crystal  space group  case  theory  remark  total magnetic moment per atom [Bohr magnetons per atom]
dysprosium vanadate  I4₁/amd, No. 141  -  PBEsol+SOC  -  0.8
CuNiO2  C2/m  +0.5% biaxial strain in the (001) plane  r2SCAN  doubtful  0.2